compound; space group; functional; elastic constant (C44) [GPa]; elastic constant (C55) [GPa]; elastic constant (C66) [GPa]; elastic constant (C15) [GPa]; elastic constant (C25) [GPa]; elastic constant (C35) [GPa]
Ti₂ZrTe₄; No. 12; r²SCAN+rVV10; 39.2; 31.7; 47.2; -7.1; 6.5; 10.9